First-principles data

r²SCAN+rVV10 run on R-3m Ba3V2O8(0001) on C2/c Ta2O5(100) finished: work of separation = 0.409 J/m², shortest distance across = 2.96 Å, interface dipole = -0.193 eV
r²SCAN run on AlMo on amorphous HfSiO4 (remark: a learned potential made the glass; this method failed a lab check: effective work function on HfO₂) finished: effective work function = 3.88 eV
r²SCAN+rVV10 run on zirconium nitride (100) [Fm-3m] covered by titanium aluminide (001) [P4/mmm], lattice match 2 finished: work of separation = 3.30 J/m², shortest distance across = 2.11 Å, contact potential = 2.38 eV
a dielectric-dependent hybrid + spin-orbit coupling run on AgTaO3/Ba0.5Pb0.5Ti0.25Ge0.75O3 on PbTiO3(001) finished: hole barrier from the first layer into the second = -0.217 eV, computed first layer's gap = 3.33 eV, computed second layer's gap = 2.74 eV
r²SCAN+rVV10 with HSE06 band edges run on monolayer tin selenide stacked on monolayer lead iodide finished: electron barrier from the lower sheet into the upper = 1.07 eV
r²SCAN run on Fe2TiSi in Fm-3m finished: strain at the best match to InP(001) that keeps its symmetry = 4.6 %, smallest cell that fits InP(001) within 2% = 140 Å², strain at the best simple match to InP(001) that keeps its symmetry = 4.64 %, strain at the best simple match to InP(001) = 4.6 %
r²SCAN+rVV10 run on monolayer GaS on NbC(100) finished: unrelaxed work of separation = 0.633 J/m², spacing = 2.86 Å, work function of the contact = 3.68 eV, change of vacuum level on adding the sheet = 0.200 eV
r²SCAN run on a-SiO2/hafnium interface (remark: a learned potential made the glass) finished: effective work function = 3.71 eV, work function of the parted electrode = 3.48 eV, unrelaxed work of separation = 3.08 J/m²
r²SCAN+rVV10 with HSE06 band edges run on cadmium(0001) deposited on yttrium oxyfluoride (0001) finished: electron barrier = 2.62 eV
r²SCAN+rVV10 run on molybdenum disulfide (0001) [R3m] covered by barium titanate (100) [P4mm] finished: work of separation = 0.511 J/m², shortest distance across = 2.86 Å
r²SCAN+rVV10 run on gallium arsenide (110) [F-43m] covered by dysprosium(0001) [P6_3/mmc], lattice match 2 finished: shortest distance across = 2.74 Å, interface dipole = -1.07 eV
r²SCAN+rVV10 run on copper(I) bromide (110) [F-43m] covered by tantalum carbide (100) [Fm-3m] finished: shortest distance across = 1.91 Å, interface dipole = -0.805 eV
r²SCAN run on zirconium niobium carbide Zr5NbC3 in #12 finished: density = 6.49 g/cm³, energy above competing phases = 97 meV/atom, cohesive energy = 7.06 eV/atom, states at Fermi level = 0.64 per eV per atom
r²SCAN+rVV10 run on sodium oxide (111) [Fm-3m] covered by hafnium silicate (100) [I4_1/amd] finished: work of separation = 0.828 J/m², shortest distance across = 1.88 Å, interface dipole = 2.92 eV
r²SCAN+rVV10 run on R-3m PdCoO2(0001) on P63/mmc Re(0001), fit 2 finished: work of separation = 6.37 J/m², shortest distance across = 2.70 Å, contact potential = -0.410 eV
r²SCAN+rVV10 run on P43212 ZnP2(001) on Aea2 Si2CN4(100) finished: work of separation = 0.954 J/m², shortest distance across = 1.68 Å, interface dipole = -0.886 eV
r²SCAN+rVV10 run on Ba3As2O8(0001) [R-3m] covered by carbon(0001) [P6_3/mmc] (remark: this method failed a lab check: work of separation) finished: work of separation = 0.330 J/m²
r²SCAN run on Cd3Te2S in #9 finished: magnetic moment = 0.00 μB/atom
r²SCAN+rVV10 run on copper(110) [Fm-3m] covered by palladium(100) [Fm-3m], lattice match 3 finished: work of separation = 3.64 J/m², shortest distance across = 2.39 Å, contact potential = 0.645 eV
r²SCAN+rVV10 run on single-layer zirconium triselenide supported on tungsten(110) (remark: the sheet didn't stay whole) finished: unrelaxed work of separation = 2.27 J/m², spacing = 2.32 Å, work function of the contact = 5.09 eV, change of vacuum level on adding the sheet = -0.162 eV
r²SCAN run on Cu in Pt at 650 K finished: free energy of segregation to grain boundaries = 0.100 eV, segregation energy at the deepest site = -0.037 eV, volume added per dissolved atom = -3.27 Å³
r²SCAN+rVV10 run on MgTe2O5(010) [Pbcn] covered by titanium nitride (100) [Fm-3m] finished: shortest distance across = 1.72 Å, interface dipole = -1.90 eV
r²SCAN+rVV10 with HSE06 band edges run on silver gallium selenide (101) [I-42d]/Ba2HfS4(110) [I4/mmm] heterojunction finished: valence offset (film less substrate) = 0.904 eV, conduction offset (film less substrate) = 0.669 eV
r²SCAN+rVV10 run on R-3m Bi(01-12) on P63/mmc Ru2B3(10-12) finished: work of separation = 1.84 J/m², shortest distance across = 2.43 Å, contact potential = -1.29 eV
r²SCAN+rVV10 with HSE06 band edges run on Cmcm TaB(001) on Fm-3m MgO(100) (remark: this method failed a lab check: a barrier's change between two metals on one substrate) finished: electron barrier = 2.42 eV, hole barrier = 4.28 eV
r²SCAN+rVV10 run on Ba2PdF6(100) [Cmce] covered by CuAl(001) [C2/m] finished: shortest distance across = 1.74 Å, interface dipole = -0.0959 eV
r²SCAN+rVV10 with HSE06 band edges run on YPt2(100) [Fd-3m] on AlInN2(010) [Pmc2_1] [wurtzite (10-10)] (remark: this method failed a lab check: a barrier's change between two metals on one substrate) finished: electron barrier = 0.914 eV, hole barrier = 1.60 eV
r²SCAN run on antimony on top of Ga2AsSb(110) finished: interface energy = 0.576 J/m²
r²SCAN run on YMg3Ga2 in Immm finished: work of adhesion to Mg(0001) by r2SCAN = 1.13 J/m², wetting ratio with Mg(0001) by r2SCAN = 0.925
r²SCAN+rVV10 run on calcium oxide (100) [Fm-3m] covered by barium stannate (100) [Pm-3m] finished: work of separation = 1.45 J/m², shortest distance across = 2.09 Å, interface dipole = 1.24 eV
HSE06 with spin-orbit coupling where it matters, over all directions run on Ga2GeSe in #122 finished: electron effective mass = 0.07 m_e
r²SCAN+rVV10 run on Fd-3m Bi2Ir2O7(111) on P-3m1 La2O2S(0001) finished: shortest distance across = 2.16 Å, interface dipole = 1.73 eV